{"compound": "Ir_Mo defect 4.4 Å below the Mo(110) surface", "method": "BEEF-vdW on rescaled rev-vdW-DF2 geometries", "remark": "the same calculation in rev-vdW-DF2 missed its lab check on pure metals", "substitution energy (Ir taken from solid Ir, Mo returned to solid Mo) [eV]": 0.32}
{"compound": "P in place of one Si atom 4.5 Å below the Mo/Si-terminated tetragonal MoSi2(110) surface", "method": "BEEF-vdW on rescaled rev-vdW-DF2 geometries", "remark": "the same calculation in rev-vdW-DF2 missed its lab check on pure metals", "substitution energy (P taken from gaseous PH3 minus 3/2 H2, Si returned to solid Si) [eV]": 0.02}
{"compound": "Ni substituting for one Si atom at a depth of 0.4 Å in Si-terminated NbSi2(10-12)", "system": "Ni moves off-site on relaxation", "method": "BEEF-vdW on rescaled rev-vdW-DF2 geometries", "remark": "the same calculation in rev-vdW-DF2 missed its lab check on pure metals", "substitution energy (Ni taken from ferromagnetic solid Ni, Si returned to solid Si) [eV]": 1.11, "segregation energy (from the like site 4.1 Å deep, negative if this site is favored) [eV]": -0.20}
{"compound": "substitutional Br at a top-layer Al site of the Al-terminated RuAl(100) surface", "method": "RPBE on rescaled rev-vdW-DF2 geometries", "remark": "the same calculation in rev-vdW-DF2 missed its lab check on pure metals; metastable, as the impurity lies over 1 eV lower away from the site", "substitution energy (Br taken from gaseous HBr minus ½ H2, Al returned to solid Al) [eV]": 2.30, "segregation energy (from the like site 5.8 Å deep, negative if this site is favored) [eV]": -2.76}
{"compound": "Ni/Si-terminated NiSi(111) with one Ni atom 4.0 Å below the surface replaced by Hf", "system": "indices refer to a cell with b < a < c", "method": "rev-vdW-DF2", "remark": "this method missed its lab check on pure metals; metastable, as a structure with a displaced host atom lies lower", "substitution energy (Hf taken from solid Hf, Ni returned to ferromagnetic solid Ni) [eV]": 1.91}
{"compound": "Ti in place of one Si atom 0.5 Å below the Si/Ti-terminated C54-TiSi2(131) surface", "system": "cell edges a₀ < b₀ < c₀", "method": "r2SCAN+rVV10 on rescaled rev-vdW-DF2 geometries", "remark": "the same calculation in rev-vdW-DF2 missed its lab check on pure metals", "substitution energy (Ti taken from solid Ti, Si returned to solid Si) [eV]": -0.18, "segregation energy (from the like site 4.6 Å deep, negative if this site is favored) [eV]": -1.02}
{"compound": "In_Ta defect 0.8 Å beneath the Si-terminated (10-12) surface of TaSi2", "system": "In moves off-site on relaxation", "method": "r2SCAN+rVV10 on rescaled rev-vdW-DF2 geometries", "remark": "the same calculation in rev-vdW-DF2 missed its lab check on pure metals", "substitution energy (In taken from gaseous InH3 minus 3/2 H2, Ta returned to solid Ta) [eV]": -0.38, "segregation energy (from the like site 4.2 Å deep, negative if this site is favored) [eV]": -3.02}
{"compound": "Br substituting for one Si atom at a depth of 6.1 Å in Si-terminated CoSi2(111)", "method": "r2SCAN+rVV10 on rescaled rev-vdW-DF2 geometries", "remark": "the same calculation in rev-vdW-DF2 missed its lab check on pure metals; the thin clean slab is slightly more stable with its upper planes slid", "substitution energy (Br taken from gaseous HBr minus ½ H2, Si returned to solid Si) [eV]": 3.70}
{"compound": "substitutional Mn at a lattice site 4.6 Å below the stepped Ir(211) surface", "method": "RPBE on rescaled rev-vdW-DF2 geometries", "remark": "the same calculation in rev-vdW-DF2 missed its lab check on pure metals", "substitution energy (Mn taken from a free Mn atom, Ir returned to solid Ir) [eV]": -3.86}
{"compound": "Si_Rh defect 4.3 Å below the Rh(111) surface", "method": "RPBE on rescaled rev-vdW-DF2 geometries", "remark": "the same calculation in rev-vdW-DF2 missed its lab check on pure metals", "substitution energy (Si taken from solid Si, Rh returned to solid Rh) [eV]": -1.15}
{"compound": "O in place of one Al atom 5.5 Å below the Al-terminated γ-TiAl(110) surface", "system": "indices of the four-atom cell, O relaxes off the site", "method": "RPBE on rescaled rev-vdW-DF2 geometries", "remark": "the same calculation in rev-vdW-DF2 missed its lab check on pure metals", "substitution energy (O taken from gaseous H2O minus H2, Al returned to solid Al) [eV]": 0.86}
{"compound": "substitutional Ge at a top-layer Al site of the Al-terminated NiAl(100) surface", "method": "rev-vdW-DF2", "remark": "this method missed its lab check on pure metals; the clean slab may be magnetic", "substitution energy (Ge taken from solid Ge, Al returned to solid Al) [eV]": 0.11}
{"compound": "Sb in place of one Si atom 4.4 Å below the Co/Si-terminated CoSi(100) surface", "method": "BEEF-vdW on rescaled rev-vdW-DF2 geometries", "remark": "the same calculation in rev-vdW-DF2 missed its lab check on pure metals; the clean slab may be magnetic", "substitution energy (Sb taken from gaseous SbH3 minus 3/2 H2, Si returned to solid Si) [eV]": 1.34}
{"compound": "Ta in place of one Al atom in the top plane of the Al/Co-terminated CoAl(110) surface", "method": "rev-vdW-DF2", "remark": "this method missed its lab check on pure metals", "substitution energy (Ta taken from solid Ta, Al returned to solid Al) [eV]": 0.59, "segregation energy (from the like site 4.1 Å deep, negative if this site is favored) [eV]": -0.06}
{"compound": "Mg_Cu defect 1.2 Å below the Cu(110) surface", "method": "rev-vdW-DF2", "remark": "this method missed its lab check on pure metals", "substitution energy (Mg taken from solid Mg, Cu returned to solid Cu) [eV]": -0.27, "segregation energy (from the like site 3.7 Å deep, negative if this site is favored) [eV]": -0.19}
{"compound": "Ge in place of one Ru atom 2.1 Å below the Ru(0001) surface", "method": "r2SCAN+rVV10 on rescaled rev-vdW-DF2 geometries", "remark": "the same calculation in rev-vdW-DF2 missed its lab check on pure metals", "substitution energy (Ge taken from solid Ge, Ru returned to solid Ru) [eV]": 0.05, "segregation energy (from the like site 4.2 Å deep, negative if this site is favored) [eV]": -0.18}
{"compound": "Sb substituting for one Al atom at a depth of 4.0 Å in Al-terminated Al3Ta(110)", "method": "rev-vdW-DF2", "remark": "this method missed its lab check on pure metals", "substitution energy (Sb taken from gaseous SbH3 minus 3/2 H2, Al returned to solid Al) [eV]": 0.43}
{"compound": "N substituting for one Si atom at a depth of 3.0 Å in Si-terminated NiSi2(111)", "system": "N moves off-site on relaxation", "method": "rev-vdW-DF2", "remark": "this method missed its lab check on pure metals", "substitution energy (N taken from gaseous NH3 minus 3/2 H2, Si returned to solid Si) [eV]": 2.79, "segregation energy (from the like site 4.6 Å deep, negative if this site is favored) [eV]": -0.05}